Relaxed structures from a DFT study of the etch step (*O)ZrF3 + HCl(g) → *OH + ZrClF3(g) (HCl breaking the last Zr-O back bond; once the site has reacted with 2 HF; Zr in place of the reacting Si atom; the site also has a dative bond to *OH) on α-cristobalite SiO2(101) with 4.9 single silanols per nm²

They can include metastable forms, forms that only their symmetry keeps from distorting, and reference structures, such as a clean host or a free molecule. Many lattices were held, and may come from another functional. Learned potentials proposed many of the starting structures, and made any amorphous part.

A slab (1 Cl, 3 F, 18 H, 63 O, 31 Si and 1 Zr atoms), relaxed in r2SCAN+rVV10 with the first 40 atoms held:
117
Lattice="12.8567 0 0 -2.0524 12.6918 0 0 0 25" pbc="T T F"
H 7.08 2.814 6
H 3.353 5.987 6
H -0.375 9.16 6
H 8.755 12.333 6
H 1.73 0.184 6.474
H 10.859 3.357 6.474
H 7.132 6.53 6.474
H 3.405 9.703 6.474
O 5.86 1.102 7.332
O 2.133 4.275 7.332
O 11.262 7.448 7.332
O 7.535 10.621 7.332
Si 6.589 2.542 7.355
Si 2.862 5.715 7.355
Si -0.866 8.888 7.355
Si 8.264 12.061 7.355
Si 2.254 0.295 7.843
O 9.267 0.518 7.774
Si 11.383 3.467 7.843
O 5.539 3.691 7.774
Si 7.656 6.64 7.843
O 1.812 6.864 7.774
Si 3.929 9.813 7.843
O 10.941 10.037 7.774
O 0 2.816 7.898
O 9.129 5.989 7.898
O 5.402 9.162 7.898
O 1.675 12.335 7.898
Si 5.232 0.017 8.345
O 2.383 1.84 8.29
Si 1.505 3.19 8.345
O 11.512 5.013 8.29
Si 10.634 6.363 8.345
O 7.785 8.186 8.29
Si 6.907 9.536 8.345
O 4.058 11.358 8.29
O 7.806 2.577 8.414
O 4.078 5.75 8.414
O 0.351 8.923 8.414
O 9.481 12.096 8.414
Si 5.377 4.895 8.839
Si 9.105 1.713 8.854
O 10.405 2.669 8.866
O 6.68 5.849 8.865
Si 1.651 8.063 8.859
O 2.951 9.028 8.862
Si 10.781 11.239 8.852
O -0.768 12.191 8.864
O 5.236 0.64 9.833
O 1.573 3.867 9.808
O 10.635 7.001 9.825
O 6.926 10.173 9.832
O 8.894 1.079 10.339
O 5.184 4.282 10.317
O 1.484 7.493 10.358
O 10.58 10.685 10.35
H 5.658 12.094 10.975
O 0.139 2.231 11.208
Si 4.638 0.57 11.324
Si 0.898 3.654 11.256
Si 10.008 6.881 11.306
Si 6.347 10.014 11.331
O 9.111 5.535 11.389
O 5.47 8.671 11.435
O 3.551 1.733 11.561
O -0.126 4.859 11.561
O 9.067 8.151 11.609
O 5.429 11.379 11.596
O 2.061 11.797 11.68
Si 9.501 1.431 11.834
Si 5.705 4.551 11.823
Si -1.679 10.929 11.841
O 9.663 3.044 11.917
Si 2 7.697 11.888
O -0.189 10.322 11.914
O 10.965 0.776 11.986
O 7.156 3.83 12.013
H 6.45 1.717 12.105
O 5.884 6.119 12.12
O 3.477 7.067 12.078
O -1.539 12.501 12.186
O 5.926 0.924 12.309
Si 12.494 1.156 12.315
Si 8.697 4.275 12.299
O 2.126 9.259 12.267
O 2.033 3.683 12.415
O 11.211 6.854 12.38
Si 5.012 7.453 12.424
O 7.536 10.087 12.414
Si 1.284 10.617 12.513
Si -0.348 5.959 12.739
Si 3.366 2.838 12.757
O 4.658 3.815 12.807
O 0.953 6.916 12.845
Si 8.871 9.237 12.807
O 8.496 0.868 12.923
O 10.169 10.199 12.87
O -0.205 1.816 13.794
F 4.769 10.402 13.843
Zr 5.102 12.343 13.82
O 8.781 4.595 13.899
O 5.328 7.83 13.961
O -0.727 5.215 14.132
O 1.153 11.031 14.059
O 3.112 2.112 14.179
O 8.687 8.541 14.248
H 5.071 8.736 14.209
H 0.604 1.607 14.276
H -0.281 4.386 14.339
H 9.644 4.838 14.264
H 7.812 8.198 14.466
H 1.901 11.497 14.467
H 3.824 1.581 14.561
F 3.31 12.616 14.65
H 7.736 3.319 14.792
Cl 6.865 2.466 15.261
F 6.161 12.205 15.381

A slab (1 Cl, 3 F, 18 H, 63 O, 31 Si and 1 Zr atoms), relaxed in r2SCAN+rVV10 with the first 40 atoms held:
117
Lattice="12.8567 0 0 -2.0524 12.6918 0 0 0 25" pbc="T T F"
H 7.08 2.814 6
H 3.353 5.987 6
H -0.375 9.16 6
H 8.755 12.333 6
H 1.73 0.184 6.474
H 10.859 3.357 6.474
H 7.132 6.53 6.474
H 3.405 9.703 6.474
O 5.86 1.102 7.332
O 2.133 4.275 7.332
O 11.262 7.448 7.332
O 7.535 10.621 7.332
Si 6.589 2.542 7.355
Si 2.862 5.715 7.355
Si -0.866 8.888 7.355
Si 8.264 12.061 7.355
Si 2.254 0.295 7.843
O 9.267 0.518 7.774
Si 11.383 3.467 7.843
O 5.539 3.691 7.774
Si 7.656 6.64 7.843
O 1.812 6.864 7.774
Si 3.929 9.813 7.843
O 10.941 10.037 7.774
O 0 2.816 7.898
O 9.129 5.989 7.898
O 5.402 9.162 7.898
O 1.675 12.335 7.898
Si 5.232 0.017 8.345
O 2.383 1.84 8.29
Si 1.505 3.19 8.345
O 11.512 5.013 8.29
Si 10.634 6.363 8.345
O 7.785 8.186 8.29
Si 6.907 9.536 8.345
O 4.058 11.358 8.29
O 7.806 2.577 8.414
O 4.078 5.75 8.414
O 0.351 8.923 8.414
O 9.481 12.096 8.414
Si 9.102 1.717 8.845
Si 5.378 4.893 8.841
Si 10.777 11.236 8.849
O 10.408 2.664 8.872
O 6.677 5.853 8.862
Si 1.65 8.062 8.86
O 2.95 9.028 8.862
O -0.77 12.189 8.867
O 5.239 0.617 9.848
O 1.58 3.858 9.812
O 10.68 7.056 9.798
O 6.912 10.178 9.835
O 8.885 1.101 10.347
O 5.216 4.248 10.307
O 10.531 10.676 10.337
O 1.496 7.471 10.352
H 5.616 12.062 11.034
O 9.236 5.447 11.216
Si 4.634 0.497 11.337
O 0.266 2.17 11.258
Si 0.972 3.622 11.286
Si 10.055 6.841 11.268
Si 6.381 9.972 11.346
O 5.493 8.641 11.437
O 3.592 1.681 11.647
O -0.095 4.781 11.62
O 9.057 8.05 11.634
O 2.012 11.718 11.586
O 5.486 11.351 11.683
O 11.036 0.729 11.826
Si 9.607 1.446 11.768
Si 5.799 4.515 11.794
O -0.201 10.212 11.788
Si -1.681 10.845 11.815
Si 2.028 7.66 11.879
O 9.742 3.024 12.014
O 7.267 3.856 11.976
O 5.928 6.093 12.058
O 3.507 7.035 12.059
O -1.513 12.404 12.217
Si 12.549 1.076 12.299
Si 8.791 4.318 12.284
O 11.251 6.814 12.349
O 2.135 9.219 12.268
O 5.93 0.737 12.352
O 2.138 3.695 12.41
Si 5.046 7.403 12.408
O 7.577 10.022 12.413
Si 1.24 10.552 12.444
H 6.044 1.614 12.774
Si 3.449 2.84 12.799
O 4.791 3.747 12.799
Si -0.317 5.928 12.752
O 0.994 6.868 12.84
Si 8.893 9.149 12.824
O 10.199 10.102 12.86
O 8.665 0.832 12.968
H 8.437 1.502 13.675
O -0.265 1.722 13.787
O 8.919 4.833 13.803
F 4.659 10.185 13.791
Zr 5.004 12.116 13.881
O 5.38 7.71 13.956
O 0.991 10.995 13.963
H 9.795 5.025 14.164
O -0.723 5.253 14.171
O 3.235 2.196 14.261
O 8.72 8.489 14.278
H 5.086 8.587 14.253
H 0.231 1.256 14.466
H -0.228 4.486 14.477
H 7.885 8.05 14.48
H 1.748 11.365 14.451
H 4.017 1.97 14.78
F 3.252 12.109 14.754
Cl 6.917 1.852 14.917
F 6.384 11.785 15.133

A slab (1 Cl, 3 F, 18 H, 63 O, 31 Si and 1 Zr atoms), relaxed in r2SCAN+rVV10 with the first 40 atoms held:
117
Lattice="12.8567 0 0 -2.0524 12.6918 0 0 0 25" pbc="T T F"
H 7.08 2.814 6
H 3.353 5.987 6
H -0.375 9.16 6
H 8.755 12.333 6
H 1.73 0.184 6.474
H 10.859 3.357 6.474
H 7.132 6.53 6.474
H 3.405 9.703 6.474
O 5.86 1.102 7.332
O 2.133 4.275 7.332
O 11.262 7.448 7.332
O 7.535 10.621 7.332
Si 6.589 2.542 7.355
Si 2.862 5.715 7.355
Si -0.866 8.888 7.355
Si 8.264 12.061 7.355
Si 2.254 0.295 7.843
O 9.267 0.518 7.774
Si 11.383 3.467 7.843
O 5.539 3.691 7.774
Si 7.656 6.64 7.843
O 1.812 6.864 7.774
Si 3.929 9.813 7.843
O 10.941 10.037 7.774
O 0 2.816 7.898
O 9.129 5.989 7.898
O 5.402 9.162 7.898
O 1.675 12.335 7.898
Si 5.232 0.017 8.345
O 2.383 1.84 8.29
Si 1.505 3.19 8.345
O 11.512 5.013 8.29
Si 10.634 6.363 8.345
O 7.785 8.186 8.29
Si 6.907 9.536 8.345
O 4.058 11.358 8.29
O 7.806 2.577 8.414
O 4.078 5.75 8.414
O 0.351 8.923 8.414
O 9.481 12.096 8.414
Si 9.102 1.717 8.845
Si 5.378 4.893 8.841
Si 10.777 11.236 8.849
O 10.408 2.664 8.871
O 6.677 5.853 8.862
Si 1.65 8.062 8.86
O 2.95 9.028 8.862
O -0.77 12.189 8.867
O 5.24 0.617 9.848
O 1.58 3.858 9.812
O 10.681 7.056 9.798
O 6.91 10.177 9.836
O 8.888 1.101 10.346
O 5.216 4.245 10.306
O 10.531 10.674 10.336
O 1.495 7.472 10.353
H 5.612 12.061 11.034
O 9.23 5.452 11.215
Si 4.634 0.495 11.337
O 0.263 2.171 11.255
Si 0.97 3.622 11.284
Si 10.053 6.843 11.267
Si 6.382 9.971 11.348
O 5.494 8.64 11.441
O 3.591 1.677 11.647
O -0.096 4.782 11.618
O 9.059 8.054 11.632
O 2.01 11.715 11.58
O 5.487 11.351 11.686
O 11.035 0.731 11.837
Si 9.608 1.45 11.768
Si 5.798 4.513 11.793
O -0.201 10.209 11.787
Si -1.679 10.845 11.813
Si 2.028 7.659 11.879
O 9.745 3.029 12.008
O 7.267 3.854 11.976
O 5.927 6.09 12.056
O 3.507 7.033 12.057
O -1.509 12.406 12.209
Si 12.551 1.076 12.299
Si 8.79 4.32 12.281
O 11.248 6.813 12.35
O 2.136 9.218 12.27
O 5.927 0.731 12.355
O 2.135 3.692 12.41
Si 5.046 7.399 12.409
O 7.579 10.024 12.414
Si 1.24 10.551 12.441
H 6.037 1.606 12.783
Si 3.447 2.838 12.797
O 4.789 3.745 12.798
Si -0.319 5.928 12.751
O 0.993 6.868 12.84
Si 8.895 9.152 12.824
O 10.2 10.106 12.861
O 8.659 0.843 12.967
H 8.423 1.516 13.669
O -0.256 1.716 13.789
O 8.92 4.832 13.802
F 4.691 10.182 13.802
Zr 5.014 12.116 13.884
O 5.376 7.7 13.958
O 0.993 10.998 13.959
H 9.797 5.017 14.163
O -0.724 5.25 14.17
O 3.231 2.194 14.26
O 8.724 8.489 14.277
H 5.09 8.581 14.256
H 0.288 1.274 14.449
H 1.751 11.363 14.449
H -0.224 4.488 14.478
H 7.894 8.041 14.477
H 4.013 1.974 14.781
F 3.261 12.094 14.754
Cl 6.904 1.856 14.914
F 6.396 11.809 15.139

A slab (1 Cl, 3 F, 18 H, 63 O, 31 Si and 1 Zr atoms), relaxed in r2SCAN+rVV10 with the first 40 atoms held:
117
Lattice="12.8567 0 0 -2.0524 12.6918 0 0 0 25" pbc="T T F"
H 7.08 2.814 6
H 3.353 5.987 6
H -0.375 9.16 6
H 8.755 12.333 6
H 1.73 0.184 6.474
H 10.859 3.357 6.474
H 7.132 6.53 6.474
H 3.405 9.703 6.474
O 5.86 1.102 7.332
O 2.133 4.275 7.332
O 11.262 7.448 7.332
O 7.535 10.621 7.332
Si 6.589 2.542 7.355
Si 2.862 5.715 7.355
Si -0.866 8.888 7.355
Si 8.264 12.061 7.355
Si 2.254 0.295 7.843
O 9.267 0.518 7.774
Si 11.383 3.467 7.843
O 5.539 3.691 7.774
Si 7.656 6.64 7.843
O 1.812 6.864 7.774
Si 3.929 9.813 7.843
O 10.941 10.037 7.774
O 0 2.816 7.898
O 9.129 5.989 7.898
O 5.402 9.162 7.898
O 1.675 12.335 7.898
Si 5.232 0.017 8.345
O 2.383 1.84 8.29
Si 1.505 3.19 8.345
O 11.512 5.013 8.29
Si 10.634 6.363 8.345
O 7.785 8.186 8.29
Si 6.907 9.536 8.345
O 4.058 11.358 8.29
O 7.806 2.577 8.414
O 4.078 5.75 8.414
O 0.351 8.923 8.414
O 9.481 12.096 8.414
Si 9.11 1.723 8.84
O 10.409 2.673 8.864
Si 5.376 4.891 8.851
O 6.678 5.844 8.861
Si 1.65 8.061 8.852
O 2.946 9.027 8.863
Si 10.781 11.238 8.854
O -0.77 12.192 8.862
O 1.501 3.887 9.789
O 10.614 7.042 9.81
O 6.982 10.137 9.828
O 5.267 0.613 9.876
O 8.923 1.105 10.333
O 5.173 4.275 10.328
O 1.459 7.462 10.339
O 10.605 10.693 10.364
H 5.566 12.087 10.758
O -0.045 2.318 11.21
Si 0.775 3.716 11.21
Si 6.181 10.051 11.234
Si 4.535 0.497 11.312
O 8.97 5.65 11.305
Si 9.901 6.97 11.26
O 5.314 8.688 11.319
O 5.204 11.345 11.262
O 1.63 11.816 11.351
O -0.228 4.942 11.499
O 8.996 8.275 11.533
O 3.578 1.766 11.573
Si 9.384 1.586 11.824
O 9.544 3.183 11.863
Si 5.628 4.589 11.855
Si 1.879 7.716 11.884
Si 10.972 11.02 11.907
O 7.086 3.966 12.141
O 5.739 6.176 12.08
O 3.352 7.162 12.198
O 1.898 9.306 12.177
O -1.732 12.603 12.168
O 10.791 0.94 12.268
O 1.949 3.74 12.314
Si 8.623 4.44 12.324
O -0.441 10.384 12.285
Si 12.367 1.289 12.387
O 11.077 6.908 12.371
Si 4.919 7.529 12.388
O 7.288 10.095 12.409
Si 1.126 10.683 12.373
H 6.537 0.743 12.486
O 5.597 0.416 12.599
Si 3.266 2.898 12.717
Si -0.484 6.005 12.702
O 8.175 1.067 12.782
O 4.55 3.873 12.831
O 0.81 6.971 12.838
Si 8.655 9.296 12.76
O 9.872 10.362 12.873
H 8.35 0.569 13.601
F 4.142 10.308 13.604
O -0.162 1.958 13.83
O 8.878 4.834 13.865
O 5.348 7.945 13.895
O 1.525 11.339 13.867
H 0.769 1.947 14.115
O 2.809 2.206 14.106
H 9.777 5.052 14.146
O 12.003 5.224 14.079
H -0.458 4.36 14.247
O 8.519 8.532 14.17
H 4.996 8.811 14.152
H 7.658 8.139 14.364
H 1.11 10.929 14.639
Zr 3.686 11.927 14.614
H 3.497 1.905 14.735
F 5.576 12.265 14.845
Cl 5.167 1.34 15.74
F 3.053 10.894 16.081

A slab (1 Cl, 3 F, 18 H, 63 O, 31 Si and 1 Zr atoms), relaxed in r2SCAN+rVV10 with the first 40 atoms held:
117
Lattice="12.8567 0 0 -2.0524 12.6918 0 0 0 25" pbc="T T F"
H 7.08 2.814 6
H 3.353 5.987 6
H -0.375 9.16 6
H 8.755 12.333 6
H 1.73 0.184 6.474
H 10.859 3.357 6.474
H 7.132 6.53 6.474
H 3.405 9.703 6.474
O 5.86 1.102 7.332
O 2.133 4.275 7.332
O 11.262 7.448 7.332
O 7.535 10.621 7.332
Si 6.589 2.542 7.355
Si 2.862 5.715 7.355
Si -0.866 8.888 7.355
Si 8.264 12.061 7.355
Si 2.254 0.295 7.843
O 9.267 0.518 7.774
Si 11.383 3.467 7.843
O 5.539 3.691 7.774
Si 7.656 6.64 7.843
O 1.812 6.864 7.774
Si 3.929 9.813 7.843
O 10.941 10.037 7.774
O 0 2.816 7.898
O 9.129 5.989 7.898
O 5.402 9.162 7.898
O 1.675 12.335 7.898
Si 5.232 0.017 8.345
O 2.383 1.84 8.29
Si 1.505 3.19 8.345
O 11.512 5.013 8.29
Si 10.634 6.363 8.345
O 7.785 8.186 8.29
Si 6.907 9.536 8.345
O 4.058 11.358 8.29
O 7.806 2.577 8.414
O 4.078 5.75 8.414
O 0.351 8.923 8.414
O 9.481 12.096 8.414
Si 5.377 4.895 8.839
Si 9.105 1.713 8.855
O 10.405 2.669 8.865
O 6.68 5.849 8.865
Si 1.651 8.064 8.859
O 2.952 9.028 8.862
Si 10.781 11.239 8.852
O -0.768 12.19 8.864
O 5.236 0.64 9.833
O 1.576 3.87 9.806
O 10.638 7 9.826
O 6.923 10.172 9.832
O 8.899 1.082 10.342
O 5.18 4.28 10.315
O 1.485 7.493 10.358
O 10.58 10.685 10.35
H 5.652 12.091 10.98
O 0.147 2.226 11.199
Si 4.64 0.567 11.325
Si 0.9 3.653 11.25
Si 10.009 6.879 11.306
Si 6.348 10.014 11.333
O 9.109 5.535 11.386
O 5.472 8.669 11.439
O 3.551 1.727 11.566
O -0.128 4.855 11.555
O 9.07 8.15 11.61
O 5.427 11.376 11.601
O 2.065 11.793 11.68
Si 9.504 1.434 11.839
Si 5.702 4.548 11.821
Si -1.678 10.928 11.841
O 9.662 3.048 11.928
Si 2 7.694 11.888
O -0.187 10.321 11.911
O 10.969 0.784 11.995
O 7.154 3.827 12.007
H 6.453 1.715 12.103
O 5.884 6.116 12.12
O 3.478 7.065 12.077
O -1.537 12.5 12.185
O 5.93 0.92 12.308
Si 12.501 1.158 12.314
Si 8.692 4.278 12.3
O 2.126 9.256 12.269
O 2.034 3.684 12.41
O 11.211 6.847 12.382
Si 5.013 7.451 12.425
O 7.54 10.088 12.411
Si 1.285 10.615 12.513
Si -0.347 5.952 12.737
Si 3.363 2.838 12.756
O 4.656 3.812 12.806
O 0.952 6.912 12.842
Si 8.873 9.237 12.807
O 8.5 0.867 12.927
O 10.172 10.198 12.871
O -0.186 1.827 13.788
Zr 5.103 12.348 13.829
O 8.762 4.608 13.898
F 4.801 10.403 13.865
O 5.328 7.825 13.963
O -0.715 5.198 14.128
O 1.151 11.03 14.058
O 3.098 2.117 14.179
O 8.684 8.542 14.248
H 5.075 8.731 14.214
H 0.642 1.642 14.251
H -0.305 4.344 14.301
H 9.618 4.864 14.27
H 7.807 8.201 14.462
H 1.899 11.496 14.467
H 3.803 1.581 14.567
F 3.303 12.611 14.643
H 7.702 3.338 14.792
Cl 6.825 2.485 15.249
F 6.143 12.243 15.406

A slab (1 Cl, 3 F, 18 H, 63 O, 31 Si and 1 Zr atoms), relaxed in r2SCAN+rVV10 with the first 40 atoms held:
117
Lattice="12.8567 0 0 -2.0524 12.6918 0 0 0 25" pbc="T T F"
H 7.08 2.814 6
H 3.353 5.987 6
H -0.375 9.16 6
H 8.755 12.333 6
H 1.73 0.184 6.474
H 10.859 3.357 6.474
H 7.132 6.53 6.474
H 3.405 9.703 6.474
O 5.86 1.102 7.332
O 2.133 4.275 7.332
O 11.262 7.448 7.332
O 7.535 10.621 7.332
Si 6.589 2.542 7.355
Si 2.862 5.715 7.355
Si -0.866 8.888 7.355
Si 8.264 12.061 7.355
Si 2.254 0.295 7.843
O 9.267 0.518 7.774
Si 11.383 3.467 7.843
O 5.539 3.691 7.774
Si 7.656 6.64 7.843
O 1.812 6.864 7.774
Si 3.929 9.813 7.843
O 10.941 10.037 7.774
O 0 2.816 7.898
O 9.129 5.989 7.898
O 5.402 9.162 7.898
O 1.675 12.335 7.898
Si 5.232 0.017 8.345
O 2.383 1.84 8.29
Si 1.505 3.19 8.345
O 11.512 5.013 8.29
Si 10.634 6.363 8.345
O 7.785 8.186 8.29
Si 6.907 9.536 8.345
O 4.058 11.358 8.29
O 7.806 2.577 8.414
O 4.078 5.75 8.414
O 0.351 8.923 8.414
O 9.481 12.096 8.414
Si 5.379 4.896 8.848
Si 9.106 1.714 8.855
O 10.406 2.67 8.865
O 6.678 5.854 8.863
Si 1.646 8.061 8.854
O 2.951 9.021 8.865
Si 10.781 11.239 8.855
O -0.768 12.19 8.864
O 5.25 0.639 9.84
O 1.558 3.865 9.806
O 10.648 7.023 9.815
O 6.928 10.161 9.837
O 8.904 1.086 10.342
O 5.211 4.311 10.343
O 1.428 7.467 10.336
O 10.58 10.691 10.357
H 5.633 12.051 11.017
O 0.101 2.212 11.189
Si 0.866 3.634 11.24
Si 4.566 0.499 11.294
O 9.07 5.542 11.29
Si 9.982 6.88 11.275
Si 6.318 9.953 11.313
O 5.406 8.631 11.373
O 3.517 1.699 11.542
O -0.17 4.829 11.546
O 1.896 11.729 11.473
O 9.056 8.155 11.594
O 5.423 11.321 11.626
Si 9.45 1.472 11.85
O 9.625 3.079 11.931
Si 5.689 4.561 11.872
Si 1.93 7.658 11.867
Si -1.743 10.939 11.871
O 3.406 7.027 12.035
O -0.272 10.307 12.032
O 10.905 0.815 12.08
O 7.149 3.898 12.125
O 5.81 6.128 12.221
O 2.06 9.219 12.238
O -1.603 12.511 12.213
Si 12.452 1.18 12.339
H 6.288 1.535 12.316
Si 8.701 4.345 12.308
O 5.775 0.714 12.406
O 2.011 3.669 12.388
O 11.157 6.814 12.379
Si 4.916 7.465 12.414
O 7.452 9.985 12.447
Si 1.253 10.597 12.463
Si 3.331 2.807 12.733
Si -0.402 5.917 12.729
O 4.643 3.755 12.808
O 0.892 6.883 12.837
Si 8.828 9.2 12.822
O 8.385 0.923 12.897
O 10.072 10.226 12.874
O -0.189 1.886 13.791
F 4.165 10.533 13.813
Zr 5.217 12.235 13.85
O 8.938 4.789 13.857
O 5.136 7.969 13.93
O 1.316 11.114 13.991
H 9.836 5.06 14.11
O -0.79 5.16 14.114
H 4.767 8.846 14.131
H 0.669 1.742 14.215
O 3.022 2.096 14.154
O 8.7 8.471 14.249
H -0.442 4.272 14.266
H 2.161 10.984 14.44
H 3.713 1.598 14.606
H 7.822 8.231 14.562
F 6.581 11.505 14.95
F 6.027 0.335 15.081
H 8.467 3.517 15.121
Cl 8.162 2.547 15.931

A slab (1 Cl, 3 F, 18 H, 63 O, 31 Si and 1 Zr atoms), relaxed in r2SCAN+rVV10 with the first 40 atoms held:
117
Lattice="12.8567 0 0 -2.0524 12.6918 0 0 0 25" pbc="T T F"
H 7.08 2.814 6
H 3.353 5.987 6
H -0.375 9.16 6
H 8.755 12.333 6
H 1.73 0.184 6.474
H 10.859 3.357 6.474
H 7.132 6.53 6.474
H 3.405 9.703 6.474
O 5.86 1.102 7.332
O 2.133 4.275 7.332
O 11.262 7.448 7.332
O 7.535 10.621 7.332
Si 6.589 2.542 7.355
Si 2.862 5.715 7.355
Si -0.866 8.888 7.355
Si 8.264 12.061 7.355
Si 2.254 0.295 7.843
O 9.267 0.518 7.774
Si 11.383 3.467 7.843
O 5.539 3.691 7.774
Si 7.656 6.64 7.843
O 1.812 6.864 7.774
Si 3.929 9.813 7.843
O 10.941 10.037 7.774
O 0 2.816 7.898
O 9.129 5.989 7.898
O 5.402 9.162 7.898
O 1.675 12.335 7.898
Si 5.232 0.017 8.345
O 2.383 1.84 8.29
Si 1.505 3.19 8.345
O 11.512 5.013 8.29
Si 10.634 6.363 8.345
O 7.785 8.186 8.29
Si 6.907 9.536 8.345
O 4.058 11.358 8.29
O 7.806 2.577 8.414
O 4.078 5.75 8.414
O 0.351 8.923 8.414
O 9.481 12.096 8.414
Si 5.374 4.896 8.846
Si 1.646 8.062 8.849
Si 9.105 1.718 8.863
O 10.408 2.671 8.867
O 6.679 5.849 8.864
O 2.952 9.021 8.865
Si 10.78 11.237 8.857
O -0.767 12.187 8.865
O 5.26 0.625 9.846
O 1.553 3.859 9.809
O 10.701 7.003 9.821
O 6.931 10.148 9.843
O 5.154 4.322 10.337
O 1.417 7.459 10.321
O 8.898 1.144 10.371
O 10.57 10.686 10.358
H 5.606 11.973 11.062
O 0.166 2.149 11.194
O 9.108 5.466 11.22
Si 4.582 0.454 11.301
Si 0.89 3.594 11.253
Si 10.041 6.791 11.272
Si 6.348 9.89 11.321
O 5.462 8.553 11.376
O 1.912 11.682 11.453
O 3.53 1.642 11.568
O -0.169 4.757 11.592
O 9.098 8.056 11.593
O 5.428 11.234 11.667
Si 1.943 7.631 11.842
Si 9.457 1.459 11.892
Si 5.678 4.516 11.855
Si -1.735 10.896 11.872
O 10.921 0.803 12.046
O 7.145 3.838 11.993
O 3.417 6.98 11.965
O -0.26 10.263 11.993
O 9.612 3.055 12.136
O 2.091 9.189 12.227
Si 12.467 1.143 12.343
Si 8.662 4.345 12.294
O 5.813 6.068 12.275
O -1.609 12.457 12.257
O 5.794 0.641 12.42
H 6.278 1.482 12.366
O 2.052 3.642 12.379
O 11.167 6.694 12.418
Si 4.91 7.41 12.414
O 7.503 9.925 12.435
Si 1.262 10.555 12.442
Si 3.347 2.761 12.748
O 4.677 3.683 12.815
Si -0.346 5.853 12.784
O 0.904 6.88 12.814
Si 8.862 9.109 12.793
O 8.42 0.822 12.923
O 10.098 10.144 12.873
O -0.226 1.859 13.794
O 8.812 4.925 13.808
O 5.037 7.938 13.929
F 4.087 10.519 13.863
Zr 5.24 12.153 13.865
H 8.745 5.872 13.992
O 1.296 11.075 13.971
H 4.643 8.809 14.108
H 0.64 1.806 14.22
O 3.019 2.071 14.174
O -0.467 5.153 14.226
O 8.67 8.245 14.151
H 12.158 4.219 14.272
H 2.132 10.925 14.43
H 3.698 1.57 14.639
H 8.116 8.609 14.849
F 6.599 11.32 14.913
F 6.167 0.355 15.129
H 8.489 3.734 15.177
Cl 8.128 2.757 15.952

A slab (1 Cl, 3 F, 18 H, 63 O, 31 Si and 1 Zr atoms), relaxed in r2SCAN+rVV10 with the first 40 atoms held:
117
Lattice="12.8567 0 0 -2.0524 12.6918 0 0 0 25" pbc="T T F"
H 7.08 2.814 6
H 3.353 5.987 6
H -0.375 9.16 6
H 8.755 12.333 6
H 1.73 0.184 6.474
H 10.859 3.357 6.474
H 7.132 6.53 6.474
H 3.405 9.703 6.474
O 5.86 1.102 7.332
O 2.133 4.275 7.332
O 11.262 7.448 7.332
O 7.535 10.621 7.332
Si 6.589 2.542 7.355
Si 2.862 5.715 7.355
Si -0.866 8.888 7.355
Si 8.264 12.061 7.355
Si 2.254 0.295 7.843
O 9.267 0.518 7.774
Si 11.383 3.467 7.843
O 5.539 3.691 7.774
Si 7.656 6.64 7.843
O 1.812 6.864 7.774
Si 3.929 9.813 7.843
O 10.941 10.037 7.774
O 0 2.816 7.898
O 9.129 5.989 7.898
O 5.402 9.162 7.898
O 1.675 12.335 7.898
Si 5.232 0.017 8.345
O 2.383 1.84 8.29
Si 1.505 3.19 8.345
O 11.512 5.013 8.29
Si 10.634 6.363 8.345
O 7.785 8.186 8.29
Si 6.907 9.536 8.345
O 4.058 11.358 8.29
O 7.806 2.577 8.414
O 4.078 5.75 8.414
O 0.351 8.923 8.414
O 9.481 12.096 8.414
Si 5.377 4.895 8.839
Si 9.105 1.713 8.854
O 10.405 2.669 8.865
O 6.68 5.849 8.865
Si 1.651 8.063 8.86
O 2.951 9.027 8.863
Si 10.781 11.239 8.852
O -0.767 12.19 8.864
O 5.235 0.642 9.833
O 1.573 3.87 9.806
O 10.638 7.002 9.825
O 6.925 10.172 9.832
O 8.899 1.081 10.34
O 5.184 4.28 10.317
O 1.483 7.491 10.358
O 10.579 10.688 10.351
H 5.669 12.098 10.977
O 0.139 2.228 11.199
Si 0.894 3.654 11.249
Si 4.633 0.569 11.322
Si 10.006 6.881 11.303
Si 6.345 10.013 11.331
O 9.103 5.538 11.38
O 5.464 8.672 11.434
O 3.544 1.73 11.562
O -0.134 4.857 11.553
O 9.068 8.154 11.604
O 5.433 11.383 11.595
O 2.057 11.794 11.674
Si 9.497 1.438 11.839
Si 5.7 4.551 11.825
Si -1.684 10.932 11.844
O 9.657 3.051 11.922
Si 1.994 7.695 11.889
O -0.193 10.327 11.919
O 10.962 0.787 12.004
O 7.151 3.833 12.02
H 6.444 1.715 12.112
O 5.878 6.12 12.12
O 3.472 7.068 12.081
O -1.545 12.504 12.189
O 5.918 0.922 12.311
Si 12.495 1.163 12.317
Si 8.692 4.284 12.3
O 2.117 9.257 12.267
O 2.029 3.686 12.409
O 11.205 6.848 12.382
Si 5.007 7.455 12.424
O 7.532 10.082 12.415
Si 1.281 10.618 12.514
Si -0.354 5.951 12.736
Si 3.358 2.84 12.754
O 4.653 3.813 12.806
O 0.945 6.911 12.843
Si 8.869 9.235 12.807
O 8.485 0.875 12.921
O 10.163 10.201 12.871
O -0.189 1.837 13.79
F 4.744 10.399 13.825
Zr 5.098 12.338 13.814
O 8.779 4.616 13.896
O 5.327 7.833 13.96
O -0.727 5.195 14.125
O 1.155 11.036 14.058
H 0.643 1.658 14.247
O 3.092 2.117 14.177
O 8.686 8.534 14.245
H 5.062 8.735 14.212
H -0.33 4.332 14.292
H 9.64 4.876 14.254
H 7.811 8.192 14.462
H 1.909 11.49 14.47
H 3.793 1.577 14.564
F 3.316 12.616 14.66
H 7.734 3.318 14.807
Cl 6.867 2.458 15.266
F 6.174 12.181 15.362
